DFT results

[r2SCAN+rVV10] WMoTe3Se [P3m1], at 600 K: median speed (heat carriers along the best direction) = 2.0 km/s, median lifetime (heat carriers along the best direction) = 22 ps